DFT results

CrSn4 in Im-3m / LAK (remark: doubtful: it includes the strain energy of another functional's geometry) / formation energy from the elements 0.3 eV/atom
CsTiO6Cl in P312, +1.2% biaxial strain in the (0001) plane / DFT-r2SCAN / E_strained − E_unstrained 3.397 meV/atom / avg. in-plane stress (+ = tension) 2.890 GPa
thortveitite-type O7Sc2Si2, +1% uniaxial strain along [001] / DFT-PBEsol / lowest zone-centre optic mode frequency (negative when imaginary) 137.2 cm-1 / mean electronic dielectric constant ε∞ 3.596 / long-wavelength index of refraction (isotropic average) 1.896 [observed: unstrained O7Sc2Si2 (thortveitite, C2/m): refractive index = 1.809 (single crystal, at 589 nm, greatest principal value)]
Fe2InMn in Fm-3m, No. 225 / DFT-PBEsol (remark: not the ground state; doubtful: the cells may be in different spin or electronic states, so their differences needn't come from the stated change; without LO-TO splitting) / ω_max(Γ) 261 cm-1
Be in P63/mmc / DFT-r2SCAN / DOS near EF (about ±0.4 eV) 0.060 states/eV per atom
CaCu2Hf in P4/mmm, No. 123 / DFT-r2SCAN / ρ 7.475 g/cm3 / avg. NN distance rNN 2.818 Å / cell length a 3.341 Å / unit cell dimension c 6.877 Å / ⟨dNN⟩ (Cu site, 5-fold coordination) 2.717 Å
IrIn2 in C2/m, +4.5% biaxial strain in the (001) plane / DFT-r2SCAN / cell length a 10.03 Å / b 4.002 Å / unit cell dimension c 7.342 Å / ρ 11.15 g/cm3 / avg. NN distance rNN 2.726 Å / shortest In nearest-neighbour distance 2.747 Å
ordered Ta0.5Nb0.5WC in P3m1, No. 156 / DFT-r2SCAN / V/N 13 Å3/atom
BaGaZn in P4/nmm, No. 129 / MACE-MPA-0 (machine-learned potential) (remark: without LO-TO splitting) / ω_max(Γ) 136 cm-1
BaKNaSn in F-43m, No. 216 / DFT-PBEsol / V/N 34 Å3/atom
C2Si3Ge5 in R3m / DFT-r2SCAN / ρ 4.448 g/cm3 / avg. NN distance rNN 2.162 Å / cell length a 3.664 Å / unit cell dimension c 45.42 Å / ⟨dNN⟩ (C site, 4-fold coordination) 2.149 Å
AlNZr2 in R3m, No. 160, on the lattice of Zr2GaN / DFT-PBEsol / phonon contribution to the basal-plane electrical resistivity at 300 K 19.29 μΩ-cm / phonon-limited electrical resistivity ρc at 300 K 41.15 μΩ-cm / electron-phonon mass enhancement parameter λ 0.329 / electron mean free path at 300 K 7.309 nm